First-principles data

At the DFT-PBEsol level, CoNiZrTiO6 (space group R3, #146) shows a largest spin moment on one atom of 2.498 μB and an energy of mixing from CoNiTi2O6 and CoNiZr2O6 in the R3 structure of -1.727 meV/atom. According to DFT-PBEsol, a thin film exposing the (111) face of nickel disilicide (NiSi2) (about 12 Å thick, with Ti for the outermost Si) has a largest spin moment on one atom of 0.121 μB.